Calculations on C8H3BrO4Zn (space group #14) with r²SCAN+rVV10 yield an energy separation between the two highest valence bands of 0.00 eV. With r²SCAN+rVV10, we obtain for C28H26N2O4Ti (space group C2) an energy separation between the two highest valence bands of 0.04 eV. Calculations on (NH4)2C8O4F4 (space group #12) with r²SCAN+rVV10 yield an energy separation between the two highest valence bands of 0.03 eV. Calculations on KSrPS4 (space group Pnma) with r²SCAN+rVV10 yield an energy separation between the two highest valence bands of 0.00 eV. Calculations on WCdBa2O6 (space group #12) with r2SCAN yield an energy separation between the two highest valence bands of 0.00 eV. With r2SCAN, we obtain for VHfAgO5 (space group #15) an energy separation between the two highest valence bands of 0.00 eV. Calculations on CuAlS2O8 (space group #12) with r2SCAN yield an energy separation between the two highest valence bands of 0.19 eV. With r2SCAN, we obtain for W2CdLi2O8 (space group #2) an energy separation between the two highest valence bands of 0.49 eV. With r²SCAN+rVV10, we obtain for C18H10F2N2O (space group #2) an energy separation between the two highest valence bands of 0.00 eV. Calculations on KSbF5 (space group #8) with r2SCAN yield an energy separation between the two highest valence bands of 1.33 eV. Calculations on AuAgNa4As2 (space group #12) with r2SCAN yield an energy separation between the two highest valence bands of 0.08 eV. Calculations on C12H15ClN2O5 (space group #2) with r²SCAN+rVV10 yield an energy separation between the two highest valence bands of 0.00 eV. With r²SCAN+rVV10, we obtain for LiDyTe2 (space group P-3m1) an energy separation between the two highest valence bands of 0.00 eV. Calculations on AlInCu2Se2S2 (space group #1) with r2SCAN yield an energy separation between the two highest valence bands of 0.04 eV. With r2SCAN, we obtain for TlYSe2O8 (space group #164) an energy separation between the two highest valence bands of 0.00 eV. Calculations on Y2DyNa3S6 (space group #12) with r2SCAN yield an energy separation between the two highest valence bands of 0.00 eV.